{"compound": "TiSi₂(001) (Fddd)/trigonal CaMg₂As₂(101̄1) interface", "method": "r2SCAN+rVV10", "shortest distance across the interface [Å]": 2.52, "interface dipole Δ [eV]": 0.660}
{"compound": "L12 CuAu₃(110)/cubic La₂O₃(110) interface", "method": "r2SCAN+rVV10", "remark": "this method failed a lab check: work of separation", "work of separation [J/m^2]": 1.46}
{"compound": "Zn₀.₁₈₇₅Cd₀.₈₁₂₅Se/Cd₀.₅Mg₀.₅S₀.₃₁₂₅Se₀.₆₈₇₅ heterojunction, strained to InP (001)", "method": "HSE06 + SOC", "CBM of Cd₀.₅Mg₀.₅S₀.₃₁₂₅Se₀.₆₈₇₅ relative to Zn₀.₁₈₇₅Cd₀.₈₁₂₅Se [eV]": 0.498, "VBM of Zn₀.₁₈₇₅Cd₀.₈₁₂₅Se relative to Cd₀.₅Mg₀.₅S₀.₃₁₂₅Se₀.₆₈₇₅ [eV]": 0.525, "calculated band gap of Zn₀.₁₈₇₅Cd₀.₈₁₂₅Se [eV]": 1.46, "calculated band gap of Cd₀.₅Mg₀.₅S₀.₃₁₂₅Se₀.₆₈₇₅ [eV]": 2.48}
{"compound": "γ′-Cu₃Al(001)/rhombohedral As(0001) interface", "method": "r2SCAN+rVV10", "work of separation [J/m^2]": 1.02, "shortest distance across the interface [Å]": 2.33, "contact potential difference Φ(Cu₃Al) − Φ(As) [eV]": 0.383}
{"compound": "P63/mmc AuSn(0001) on P63/mcm Nb5N6(0001)", "method": "r2SCAN+rVV10", "work of separation [J/m^2]": 1.85, "shortest distance across the interface [Å]": 2.80, "contact potential difference Φ(AuSn) − Φ(Nb₅N₆) [eV]": 0.877}
{"compound": "D0a TaNi₃(010) on a cubic HfO₂(111) substrate", "method": "r2SCAN+rVV10 with HSE06 band edges", "remark": "this method failed a lab check: a barrier's change between two metals on one substrate", "n-type SBH [eV]": 1.31, "p-type SBH [eV]": 4.12}
{"compound": "calcium aluminum tantalum oxide (Ca₂AlTaO₆)", "space_group": "P2₁/c", "method": "r2SCAN", "D_calc [g cm⁻³]": 5.76, "formation energy with respect to competing phases [meV per atom]": -31, "cohesion energy [eV atom⁻¹]": 6.64}
{"compound": "Sb2Te3 on HfSSe", "method": "r2SCAN+rVV10 with HSE06 band edges", "CBM of Sb₂Te₃ relative to HfSSe [eV]": 0.218}
{"compound": "hexagonal WS₂(0001)/tetragonal SnO(001) interface", "method": "r2SCAN+rVV10", "work of separation [J/m^2]": 0.273, "shortest distance across the interface [Å]": 3.76, "interface dipole Δ [eV]": 0.109}
{"compound": "orthorhombic W₂C(010)/rosiaite-type PbSb₂O₆(101̄1) interface", "method": "r2SCAN+rVV10", "shortest distance across the interface [Å]": 1.92, "interface dipole Δ [eV]": -0.196}
{"compound": "tetragonal NbP(101)/defect chalcopyrite ZnIn₂Se₄(100) interface", "method": "r2SCAN+rVV10", "remark": "this method failed a lab check: work of separation", "work of separation [J/m^2]": 1.50}
{"compound": "Al0.1875Ga0.8125N/In0.125Al0.875N on GaN(0001)", "method": "HSE06 + SOC", "remark": "this method failed a lab check: barrier for holes", "VBM of Al₀.₁₈₇₅Ga₀.₈₁₂₅N relative to In₀.₁₂₅Al₀.₈₇₅N [eV]": 0.329}